First-principles data

- SnAg3P7 [P21/m]: DFT (r2SCAN) electronic contribution to the dielectric constant from r2SCAN 14.29
- ZnCu2SiSe3S [Cm]: DFT (r2SCAN) electronic contribution to the dielectric constant from r2SCAN 7.90
- ErO4N [Aem2]: DFT (r2SCAN) electronic contribution to the dielectric constant from r2SCAN 2.98
- Sr2Na2Si5O13 [P-1]: DFT (r2SCAN) electronic contribution to the dielectric constant from r2SCAN 2.50
- In2C3N6 [R-3c]: DFT (r2SCAN) electronic contribution to the dielectric constant from r2SCAN 3.82